Calculated properties

According to r²SCAN ΔSCF on r²SCAN+rVV10 geometries, a C atom (bonded to H and 2 C, and to La of the surface) of intact adsorbed hexafluoroacetylacetone (enol) on bare hexagonal La2O3(0001) surface (adsorbed at a surface density of 0.83 × 10¹⁴ per cm²) (remark: not checked against measurements) has an initial-state part of the C 1s shift (relative to C bonded to H and 2 C in gaseous Hhfac) of -1.42 eV. At the r²SCAN ΔSCF on r²SCAN+rVV10 geometries level, a C atom (in CHO2; bonded to H and 2 O) of reacted HCOOH (split into CHO2 (on Ga) and H (on O)) on pristine (010) facet of β-phase Ga2O3 (adsorbed at a surface density of 0.73 × 10¹⁴ per cm²) (remark: not checked against measurements; the surface is metastable, as it has a lower form; other products may be lower) shows a ΔEIS(C 1s) relative to C bonded to H and 2 O in gaseous HCOOH of 1.59 eV. According to r²SCAN ΔSCF on r²SCAN+rVV10 geometries, a C atom (in C6H20N4Ta; bonded to 3 H and N; one of 6 alike) of the adsorbed product of the step N-Ta(NMe2)4* + NH3 → N-Ta(NH2)(NMe2)3* + HNMe2 (earlier: Ta(NMe2)5 binds at N-H and loses NMe2 as HNMe2) on (0001)-oriented β-Si3N4 with surface concentrations of 6.0 × 10¹⁴ NH2/cm² and 6.0 × 10¹⁴ NH/cm² (adsorbed at a surface density of 0.67 × 10¹⁴ per cm²) (remark: not checked against measurements; the product may have lower forms) has an initial-state part of the C 1s shift (relative to C bonded to 3 H and N in gaseous Ta(NMe2)5) of -0.17 eV. At the r²SCAN ΔSCF on r²SCAN+rVV10 geometries level, a C atom (in C4H10AlO; bonded to 3 H and Al) of the adsorbed product of the step AlMe2(OiPr) → AlMe(OiPr)* + Me* on bare TiN(100) surface (adsorbed at a surface density of 0.86 × 10¹⁴ per cm²) (remark: not checked against measurements; the program warned about the relaxation's electronic state; the product may have lower forms) shows an initial-state part of the C 1s shift (relative to C bonded to 3 H and Al in gaseous AlMe2(OiPr), after adding the adsorbate-free surface's work function) of 0.07 eV. According to r²SCAN ΔSCF on r²SCAN+rVV10 geometries, a C atom (bonded to N and 3 C) of intact adsorbed tBuNHNH2 on pristine Cu(111) (adsorbed at a surface density of 1.14 × 10¹⁴ per cm²) (remark: not checked against measurements) has an initial-state part of the C 1s shift (relative to C bonded to N and 3 C in gaseous tBuNHNH2, after adding the adsorbate-free surface's work function) of 2.34 eV. According to r²SCAN ΔSCF, a vacant B site complexed with substitutional C on the B site in h-BN (at the measured lattice, charge -2, atom: C with 3 N at 1.28 to 1.43 Å, part of the defect) (remark: such values missed their lab check) has an initial-state contribution to the C 1s core-level shift relative to substitutional C on the N site in charge state -1 of 6.22 eV. According to PBEsol ΔSCF on HSE06 geometries, a C atom (bonded to 1 C at 1.46 Å and 3 Si at 1.89 to 1.91 Å; bonded to the added C; 0.3 Å into the 4H-SiC from the interface) at interstitial C (charge -1; spin moment 1 μB; 1.1 Å into the amorphous SiO2 from the interface) in a stack of SiO2 on (1-100) 4H-SiC (remark: atoms' shifts narrowly missed their lab check; one small model of the interface; includes a wider rearrangement of the stack; atoms move off their sites) has a C 1s initial-state shift with respect to the average binding energy in the interior of the 4H-SiC without the defect of 0.04 eV and a core-hole relaxation contribution to the C 1s chemical shift vs. the defect-free 4H-SiC interior average of 0.36 eV. At the r²SCAN ΔSCF on r²SCAN+rVV10 geometries level, a C atom (in a molecule with no bond to the surface; bonded to O and Mo; one of 6 alike) of intact adsorbed Mo(CO)6 on OH-terminated amorphous HfO2 (6.7 OH nm⁻²) (adsorbed at a surface density of 0.84 × 10¹⁴ per cm²) (remark: not checked against measurements; one small patch, and a learned potential made the glass) shows an initial-state part of the C 1s shift (relative to C bonded to O and Mo in gaseous hexacarbonylmolybdenum) of 0.04 eV. At the r²SCAN ΔSCF on r²SCAN+rVV10 geometries level, a C atom (bonded to H and 2 O) of intact adsorbed HCOOH on fluorine-terminated anatase TiO2(101) (5.2 terminal F/nm², 5.2 bridging F/nm²) (adsorbed at a surface density of 0.86 × 10¹⁴ per cm²) (remark: not checked against measurements) shows a ΔEIS(C 1s) relative to C bonded to H and 2 O in gaseous HCOOH of 2.31 eV. At the r²SCAN ΔSCF on r²SCAN+rVV10 geometries level, a C atom (bonded to 2 H, O and C) of intact adsorbed EtOH on bare Si(111), with adatoms and rest atoms (2×2) (coverage 0.65 per nm²) (remark: not checked against measurements; the real surface's full reconstruction is left out) shows an initial-state part of the C 1s shift (relative to C bonded to 2 H, O and C in gaseous EtOH) of 2.19 eV. At the r²SCAN ΔSCF on r²SCAN+rVV10 geometries level, a C atom (in C2H5OSb; bonded to 2 H, O and C) of the adsorbed product of the step O-Sb(OEt)2* + H → O-Sb(OEt)* + EtOH (earlier: Sb(OEt)3 binds at O-H and loses OEt as EtOH) on (101) face of alpha-cristobalite SiO2 carrying 4.9 hydroxyls per square nanometre as single silanols (adsorbed at a surface density of 0.61 × 10¹⁴ per cm²) (remark: not checked against measurements; the product may have lower forms) shows an initial-state part of the C 1s shift (relative to C bonded to 2 H, O and C in gaseous Sb(OEt)3) of 0.22 eV.